Calculated properties

r2SCAN+rVV10 run on (100)-oriented Si0.5Ge0.5 with a 2×1 surface whose dimer atoms each carry one H, etch step (*Ge)GeH3 → *GeH + GeH2(g) (GeH2 leaving; once the site has reacted with 2 H2), periodic slab with a lateral area of 1.22 nm² (remark: one random arrangement of the alloy; the saddle covers only part of the step) finished: change Δp in the outward component of the cell's electric dipole moment from the starting surface to the activated complex = -0.06 e Å, net charge on the reacting H atom at the transition state from Hirshfeld population analysis = -0.06 e